| compound | symmetry | case | method | result |
|---|---|---|---|---|
| Ba<sub>3</sub>P<sub>3</sub>O<sub>10</sub>Cl | No. 29 | r²SCAN-relaxed geometry | G₀W₀@PBE | calculated direct band gap 8.15 eV |
| monticellite (calcium magnesium orthosilicate) | No. 62 | - | HSE06+D3 | calculated band gap 6.70 eV |